| Formula | Symmetry | Case | Method | Remark | Result |
|---|---|---|---|---|---|
| interstitial O near the interface of amorphous HfO2 on amorphous InGaZnO4 | - | 0.8 Å into the amorphous InGaZnO4 from interface 2, bonded to 1 Hf + 1 In + 1 O at charge +1, bonded to 1 Ga + 2 Hf at charge -2, Fermi level at the VBM of amorphous InGaZnO4, against O2 molecules | r²SCAN | one site in one model; not checked against measurements | formation energy (charge +1) -0.65 eV; formation energy (charge 0) 0.07 eV |
| m-ZrO$_2$ | - | $\mathrm{N_{O}}$-$\mathrm{Ge_{Zr}}$ complex, charge 0, spin 1/2, on the O site with 3 Zr at a mean 2.09 Å, about C1 symmetry, nucleus: Zr with 6 O at 2.05 to 2.31 Å and 1 N at 2.25 Å, 2.25 Å from the atom with the most spin | r2SCAN on HSE06 geometries | this charge is never the stable one | quadrupole coupling eQVzz/h of ⁹¹Zr -27.8 MHz; net spin on the atom (in its Voronoi cell) -0.011 electrons |
| alpha-quartz SiO2 | P3221 | C on O's site next to interstitial Li, net spin 1 μB at charge +2 and 2 μB at charge +1, in a metastable form at charge +1 | HISS | one charge is never the lowest (negative U); the pair isn't bound at some charges; one vibration describes it poorly; such values missed their lab check | Huang Rhys factor (charge +2, from the geometry of charge +1) 58; effective phonon energy (charge +2, along the +2/+1 configuration coordinate) 33 meV; effective phonon energy (charge +1, along the +2/+1 configuration coordinate) 21 meV; emission width at 0 K (hole capture at charge +1) 0.51 eV |
| amorphous In-Ga-O with In:Ga = 2:1 | - | Ga atom (bonded to 5 O at 1.86 to 2.01 Å), pristine, quenched model 4 | r²SCAN | such values missed their lab check; a learned potential made the glass | quadrupole coupling C_Q of ⁷¹Ga -15.8 MHz; field-gradient asymmetry η 0.26 |
| amorphous Ga-Zn-O with Ga:Zn = 1:2 | - | Zn atom (bonded to 4 O; 3.64 Å from the defect) at interstitial H (charge -1; as a hydroxyl; nearest metals Zn at 2.4 Å, Zn at 2.6 Å, Zn at 2.6 Å, Zn at 2.6 Å and Zn at 2.7 Å) | r²SCAN | not checked against measurements; a learned potential made the glass; metals trap two of the electrons, and in HSE06 such forms are almost never as stable as charge +1; includes a lasting rearrangement of the glass; without the cell's charged background, about 0.2 eV higher per unit of positive charge; with the core hole its sign may differ | initial-state Zn 1s binding-energy shift (relative to its element's mean in the defect-free film) 0.14 eV; initial-state Zn 1s binding-energy shift (relative to the same atom without the defect) 0.24 eV |
| Hf$_{0.5}$Zr$_{0.5}$O$_2$:Sc (Pca2₁, 12.5% cation-site substitution, 3.12% of O sites vacant for charge balance) | - | film constrained in plane to the (111) net of the polar phase, biaxially strained by 0%, own lowest-energy orientation, alloy modeled by one Hf$_{14}$Zr$_{14}$Sc$_4$O$_{62}$ SQS | HSE06 on r2SCAN+rVV10 geometries | not checked against measurements | calculated band gap (counting any defect levels) 5.24 eV |
| amorphous In-Zn-O with In:Zn = 1:2 | - | O atom (neighbours Zn at 1.97 Å (which has 4 O), In at 2.09 Å (5 O), In at 2.17 Å (6 O), In at 2.28 Å (5 O)), pristine structure from quench run 6, 1 eV line broadening, absolute energy scale set by the measured peak of ZnO | r2SCAN with half a core hole | not checked against measurements; a learned potential made the glass | peak cross-section of the O K-edge absorption (1st of 2 peaks) 0.69 Mb; peak cross-section of the O K-edge absorption (2nd of 2 peaks) 1.26 Mb |
| gaseous B(OEt)3 | - | name: triethoxyborane (TEB) | binary-encounter-Bethe (BEB) theory on G0W0 levels//ωB97X-D3(BJ) | not checked against measurements | total electron-impact ionization cross section at 12 eV 0.294 Å²; total electron-impact ionization cross section at 15 eV 2.19 Å²; total electron-impact ionization cross section at 20 eV 7.26 Å²; total electron-impact ionization cross section at 30 eV 15.2 Å²; total electron-impact ionization cross section at 50 eV 22.3 Å²; total electron-impact ionization cross section at 70 eV 24.1 Å² |
| fluorinated α-phase Al$_2$O$_3$(0001) with 10.2 F per square nanometre | - | ligand transfer F* + AlCl(CH3)2 → CH3* + AlFCl(CH3), which hands CH3 to a top Al atom (originally bonded to 2 O and 2 F; already with 2 CH3 in place of as many F), A = 1.37 nm² per surface cell | r2SCAN+rVV10 | not checked against measurements; other bonds change too; the product has a lower form; the starting surface has a lower form | reaction energy (from the separated reactants to the separated products) 3.28 eV; desorption energy of the gaseous product 2.56 eV |
| isolated Au adatom on Ir(110) | - | - | transition-state theory on r2SCAN+rVV10 with PBEsol's prefactor | this method missed its lab check on barriers; the program warned about an electronic state; the slab's magnetism may be an artefact | rate per path of hopping in the easiest direction (25 °C) 4400 s⁻¹; rate per path of hopping in the easiest direction (100 °C) 240000 s⁻¹; rate per path of hopping in the easiest direction (250 °C) 2.2e+07 s⁻¹; rate per path of hopping in the easiest direction (400 °C) 2.7e+08 s⁻¹ |
| OH- and H-passivated Si(100)-2×1 with one of each per dimer, lined up on opposite sides of the dimer row | - | reaction O-H* + AlMe2(OiPr) → O-AlMe(OiPr)* + CH4 (first ligand exchange), lateral cell size 1.18 nm² | rev-vdW-DF2//r2SCAN+rVV10 | r2SCAN+rVV10 missed its lab check on barriers | activation barrier (from the adsorbed state) 0.74 eV; transition-state energy (relative to the separated reactants) -0.89 eV; reverse barrier (from the adsorbed products) 1.37 eV |
| reaction AlH2(EtCp)* → AlH(EtCp)* + H* on Al/Co-terminated CoAl(110) | - | - | harmonic transition-state theory on RPBE//rev-vdW-DF2 | an adsorbate's ring lies on the surface, and has nearly left its metal | log10 of the forward rate constant in s⁻¹ (200 °C) 12.8; log10 of the forward rate constant in s⁻¹ (300 °C) 12.9; log10 of the forward rate constant in s⁻¹ (400 °C) 12.9; log10 of the backward rate constant in s⁻¹ (300 °C, per site at unit coverages) 13.0 |